Simulation summary

hafnium selenide HfSe2 (R-3m), absolute temperature 300 K | r2SCAN+rVV10 | lattice thermal conductivity along the a axis: 12 W/mK | b-axis lattice thermal conductivity: 12 W/mK | lattice thermal conductivity along the c axis: 2.2 W/mK
scandium indium fluoride ScInF6 (R-3), absolute temperature 300 K | r2SCAN | lattice thermal conductivity along the a axis: 2.8 W/mK | b-axis lattice thermal conductivity: 2.8 W/mK | lattice thermal conductivity along the c axis: 4.0 W/mK
cerium zinc aluminum sulfide Ce3ZnAlS7 (P6_3), absolute temperature 300 K | r2SCAN | κL: 1.6 W/mK | κ_lat without phonon-isotope scattering: 1.6 W/mK | lattice contribution to the thermal conductivity with 100 nm grains: 1.2 W/mK | thermal diffusivity of the lattice: 0.99 mm²/s | CV: 1.65 MJ/(m³ K) | heat-capacity-weighted anharmonic linewidth-to-frequency ratio in percent: 1.9
potassium copper niobium selenide K2CuNbSe4 (Fddd), absolute temperature 300 K | r2SCAN+rVV10 | κL: 0.68 W/mK | κ_lat without phonon-isotope scattering: 0.68 W/mK | lattice contribution to the thermal conductivity with 100 nm grains: 0.60 W/mK | thermal diffusivity of the lattice: 0.49 mm²/s | CV: 1.39 MJ/(m³ K) | heat-capacity-weighted anharmonic linewidth-to-frequency ratio in percent: 5.5
lead zirconium titanium oxide Pb4ZrTi3O12 (I4mm), absolute temperature 300 K | r2SCAN | lattice thermal conductivity along the a axis: 2.4 W/mK | b-axis lattice thermal conductivity: 2.4 W/mK | lattice thermal conductivity along the c axis: 1.5 W/mK
NiAs-type MgSe, absolute temperature 300 K | r2SCAN | κL: 4.9 W/mK | κ_lat without phonon-isotope scattering: 5.1 W/mK | lattice contribution to the thermal conductivity with 100 nm grains: 4.0 W/mK | thermal diffusivity of the lattice: 2.6 mm²/s | CV: 1.89 MJ/(m³ K) | heat-capacity-weighted anharmonic linewidth-to-frequency ratio in percent: 2.8
magnesium indium gallium fluoride MgInGaF6 (P312), absolute temperature 300 K | r2SCAN | lattice thermal conductivity along the a axis: 1.4 W/mK | b-axis lattice thermal conductivity: 1.4 W/mK | lattice thermal conductivity along the c axis: 0.42 W/mK
calcium silver arsenide CaAgAs (Pnma), absolute temperature 300 K | r2SCAN | lattice thermal conductivity along the a axis: 1.3 W/mK | b-axis lattice thermal conductivity: 1.5 W/mK | lattice thermal conductivity along the c axis: 1.1 W/mK